First-principles data

With r2SCAN meta-GGA, we obtain for Hg2Ta2O7 in Imma a magnetization M of 0.00 Bohr magnetons per atom. Calculations on Bi4O7 in P2_1, no. 4 with r²SCAN+rVV10 yield a magnetization M of 0.00 Bohr magnetons per atom. With r²SCAN+rVV10, we obtain for BaIn2Te4 in I-4, no. 82 a magnetization M of 0.00 Bohr magnetons per atom. Calculations on KIn(SO4)2 in R-3, no. 148 with r2SCAN meta-GGA yield a magnetization M of 0.00 Bohr magnetons per atom.